Computed values

r2SCAN run on ScZrZn₂ (P4/mmm, tetragonal), neutral scandium vacancy (V_Sc), supercell size: 32 atoms finished: average outward displacement of the defect's nearest neighbors = -0.074 Å, largest atomic shift in the host crystal = 0.081 Å
r2SCAN run on Cu₆ZnGa (P6̄m2, hexagonal), neutral copper vacancy (V_Cu) (site 2 of 2), supercell size: 24 atoms finished: average outward displacement of the defect's nearest neighbors = -0.024 Å, largest atomic shift in the host crystal = 0.083 Å
PBEsol run on martensitic NbCo₂Sn, neutral niobium vacancy (V_Nb) (14-fold site), supercell size: 32 atoms finished: average outward displacement of the defect's nearest neighbors = 0.040 Å, largest atomic shift in the host crystal = 0.512 Å
r2SCAN run on HfMoGe (P31m, trigonal), neutral germanium vacancy (V_Ge) (next to 6 Hf and 3 Mo), supercell size: 27 atoms finished: average outward displacement of the defect's nearest neighbors = 0.004 Å, largest atomic shift in the host crystal = 0.100 Å
r2SCAN run on FeSeS (P2₁3, cubic), neutral selenium vacancy (V_Se), supercell size: 24 atoms finished: average outward displacement of the defect's nearest neighbors = -0.049 Å, largest atomic shift in the host crystal = 0.181 Å
r2SCAN run on Cr₃Mn₃O₈ (C2/m, monoclinic), neutral oxygen vacancy (V_O) (site 2 of 3), supercell size: 28 atoms (remark: not the ground state) finished: average outward displacement of the defect's nearest neighbors = -0.061 Å, largest atomic shift in the host crystal = 0.179 Å
r2SCAN run on HfTiN₂ (I4₁/amd, tetragonal), neutral titanium vacancy (V_Ti), supercell size: 32 atoms finished: average outward displacement of the defect's nearest neighbors = 0.091 Å, largest atomic shift in the host crystal = 0.095 Å
r2SCAN run on Ti₃WRu₄ (R3̄m, rhombohedral), neutral ruthenium on the titanium site (Ru_Ti) (site 2 of 2), supercell size: 32 atoms finished: average outward displacement of the defect's nearest neighbors = 0.110 Å, largest atomic shift in the host crystal = 0.402 Å
r2SCAN run on La₄SnSbSe₂ (P2/m, monoclinic), neutral tin vacancy (V_Sn), supercell size: 32 atoms finished: average outward displacement of the defect's nearest neighbors = 0.043 Å, largest atomic shift in the host crystal = 0.057 Å
r2SCAN run on InGaP₂ (Cm, monoclinic), neutral gallium vacancy (V_Ga) (site 2 of 2), supercell size: 32 atoms finished: average outward displacement of the defect's nearest neighbors = -0.125 Å, largest atomic shift in the host crystal = 0.198 Å
r2SCAN+D3(BJ) run on InSbSTe2 (P1), neutral In vacancy (site 2 of 2), 30-atom cell finished: average outward displacement of the defect's nearest neighbors = -0.116 Å, largest atomic shift in the host crystal = 1.009 Å
r2SCAN run on ScAu₄Zn₂Al (R3̄m, rhombohedral), neutral scandium vacancy (V_Sc), supercell size: 32 atoms finished: average outward displacement of the defect's nearest neighbors = -0.087 Å, largest atomic shift in the host crystal = 0.310 Å
r2SCAN run on Au₇GaSn₂Sb₂ (I4/mmm, tetragonal), neutral tin on the gold site (Sn_Au) (12-fold site), supercell size: 24 atoms finished: average outward displacement of the defect's nearest neighbors = 0.045 Å, largest atomic shift in the host crystal = 0.110 Å
r2SCAN run on Ba₈AgAs₅ (I4̄, tetragonal), neutral silver on the arsenic site (Ag_As) (site 1 of 2), supercell size: 28 atoms finished: average outward displacement of the defect's nearest neighbors = 0.139 Å, largest atomic shift in the host crystal = 0.182 Å
r2SCAN run on CaAl₂S₂Se₂ (Cccm, orthorhombic), neutral aluminum vacancy (V_Al), supercell size: 56 atoms finished: average outward displacement of the defect's nearest neighbors = -0.196 Å, largest atomic shift in the host crystal = 0.630 Å
r2SCAN run on Hf₂Co₁₂P₇ (P6̄, hexagonal), neutral phosphorus vacancy (V_P) (site 1 of 3), supercell size: 42 atoms finished: average outward displacement of the defect's nearest neighbors = -0.092 Å, largest atomic shift in the host crystal = 0.099 Å
r2SCAN run on NaBa₂Ni₃O₆ (Fmmm, orthorhombic), neutral barium vacancy (V_Ba) (10-fold site), supercell size: 24 atoms finished: average outward displacement of the defect's nearest neighbors = 0.111 Å, largest atomic shift in the host crystal = 0.228 Å
r2SCAN run on Zr10Ga6C (P-31m), neutral Zr vacancy (site 1 of 3), 34-atom cell finished: average outward displacement of the defect's nearest neighbors = -0.064 Å, largest atomic shift in the host crystal = 0.236 Å
r2SCAN run on Al₃BN₂P₂ (P3m1, trigonal), neutral phosphorus vacancy (V_P) (3-fold site), supercell size: 32 atoms finished: average outward displacement of the defect's nearest neighbors = 0.243 Å, largest atomic shift in the host crystal = 0.253 Å
r2SCAN run on KBiSe₂ (R3m, rhombohedral), neutral bismuth vacancy (V_Bi), supercell size: 28 atoms finished: average outward displacement of the defect's nearest neighbors = 0.147 Å, largest atomic shift in the host crystal = 0.447 Å
rVV10 run on Co₃Te₄ (R3̄m, rhombohedral), neutral cobalt vacancy (V_Co) (next to 6 Te), supercell size: 28 atoms finished: average outward displacement of the defect's nearest neighbors = 0.045 Å, largest atomic shift in the host crystal = 0.061 Å
r2SCAN run on CaRh₃GaGe (P6̄m2, hexagonal), neutral gallium on the germanium site (Ga_Ge), supercell size: 36 atoms finished: average outward displacement of the defect's nearest neighbors = 0.035 Å, largest atomic shift in the host crystal = 0.078 Å
HSE06 run on Pb₂CdSnSe₄ (R3̄m, rhombohedral), neutral lead on the tin site (Pb_Sn), supercell size: 32 atoms finished: average outward displacement of the defect's nearest neighbors = 0.041 Å, largest atomic shift in the host crystal = 0.041 Å
PBEsol run on Cd₂HgSTe₂ (I4̄m2, tetragonal), neutral cadmium on the tellurium site (Cd_Te), supercell size: 30 atoms finished: average outward displacement of the defect's nearest neighbors = -0.073 Å, largest atomic shift in the host crystal = 0.788 Å
r2SCAN run on Rb₂KAs (P6₃/mmc, hexagonal), neutral arsenic vacancy (V_As), supercell size: 32 atoms finished: average outward displacement of the defect's nearest neighbors = 0.168 Å, largest atomic shift in the host crystal = 0.269 Å
r2SCAN run on Rb₃RhF₆ (P1̄, triclinic), neutral rubidium vacancy (V_Rb) (7-fold site), supercell size: 30 atoms finished: average outward displacement of the defect's nearest neighbors = 0.032 Å, largest atomic shift in the host crystal = 1.077 Å
r2SCAN run on Ti₄TaRu₃Al₂ (P4mm, tetragonal), neutral titanium vacancy (V_Ti) (site 4 of 4), supercell size: 40 atoms finished: average outward displacement of the defect's nearest neighbors = -0.075 Å, largest atomic shift in the host crystal = 0.149 Å
r2SCAN run on HfPd6Al (P4/mmm), neutral Al vacancy, 32-atom cell finished: average outward displacement of the defect's nearest neighbors = 0.024 Å, largest atomic shift in the host crystal = 0.083 Å
r2SCAN run on Ba₂ThCu₂Se₅ (C2/m, monoclinic), neutral copper on the selenium site (Cu_Se) (site 1 of 3), supercell size: 30 atoms finished: average outward displacement of the defect's nearest neighbors = -0.057 Å, largest atomic shift in the host crystal = 0.106 Å
PBEsol run on InGaSTe (Pm, monoclinic), neutral indium vacancy (V_In) (next to 1 In and 3 Te), supercell size: 32 atoms finished: average outward displacement of the defect's nearest neighbors = -0.154 Å, largest atomic shift in the host crystal = 0.494 Å
r2SCAN run on RhPdCuAl (F-43m), neutral Cu-on-Rh antisite, 32-atom cell finished: average outward displacement of the defect's nearest neighbors = 0.001 Å, largest atomic shift in the host crystal = 0.050 Å
r2SCAN run on Hf₄C₃O (Cmmm, orthorhombic), neutral carbon vacancy (V_C) (site 1 of 2), supercell size: 32 atoms finished: average outward displacement of the defect's nearest neighbors = 0.079 Å, largest atomic shift in the host crystal = 0.080 Å